Calculated properties

Calculations on the dissociation of adsorbed CH₃CCH into adsorbed CH₂CCH and H on Mo(321) with harmonic transition-state theory on optB88-vdW//rev-vdW-DF2 (remark: the same calculation in rev-vdW-DF2 missed its lab check on barriers) yield a log10 of the forward rate constant in s⁻¹ at 200 °C of 7.7, a log10 of the forward rate constant in s⁻¹ at 300 °C of 8.6, a log10 of the forward rate constant in s⁻¹ at 400 °C of 9.2, a log10 of the reverse rate constant in s⁻¹ at 300 °C, per site at unit coverages of 6.3 and a log10 of the probability of reaction per surface impingement from the gas at 300 °C of 0.0.
Calculations on the reaction CH3CH* → CH3* + CH* on Ru(10-11) with harmonic transition-state theory on optB88-vdW//rev-vdW-DF2 (remark: the same calculation in rev-vdW-DF2 missed its lab check on barriers) yield a log10 of the forward rate constant in s⁻¹ at 200 °C of 3.2, a log10 of the forward rate constant in s⁻¹ at 300 °C of 5.0, a log10 of the forward rate constant in s⁻¹ at 400 °C of 6.2 and a log10 of the reverse rate constant in s⁻¹ at 300 °C, per site at unit coverages of -2.7.
Calculations on the reaction CF3C(O)O* → CF3* + CO2* on Rh(111) with harmonic transition-state theory on rev-vdW-DF2 (remark: this method missed its lab check on barriers) yield a log10 of the forward rate constant in s⁻¹ at 200 °C of -5.6, a log10 of the forward rate constant in s⁻¹ at 300 °C of -2.3, a log10 of the forward rate constant in s⁻¹ at 400 °C of 0.0 and a log10 of the reverse rate constant in s⁻¹ at 300 °C, per site at unit coverages of -4.4.
Calculations on the reaction CH2CHCHCH2O* → CH2CHCHCHO* + H* on Ir(211) with harmonic transition-state theory on r2SCAN+rVV10//rev-vdW-DF2 (remark: the same calculation in rev-vdW-DF2 missed its lab check on barriers) yield a log10 of the forward rate constant in s⁻¹ at 200 °C of 6.9, a log10 of the forward rate constant in s⁻¹ at 300 °C of 7.9, a log10 of the forward rate constant in s⁻¹ at 400 °C of 8.6 and a log10 of the reverse rate constant in s⁻¹ at 300 °C, per site at unit coverages of -0.9.
Calculations on ligand dissociation AlH₂(N(CH₃)₂)* → AlH₂* + N(CH₃)₂* on the Al/Rh-terminated (110) facet of RhAl with harmonic transition-state theory on RPBE//rev-vdW-DF2 yield a log10 of the forward rate constant in s⁻¹ at 200 °C of -3.5, a log10 of the forward rate constant in s⁻¹ at 300 °C of -1.0, a log10 of the forward rate constant in s⁻¹ at 400 °C of 0.8, a log10 of the reverse rate constant in s⁻¹ at 300 °C, per site at unit coverages of 10.3 and a log10 of the probability of reaction per surface impingement from the gas at 300 °C of 0.0.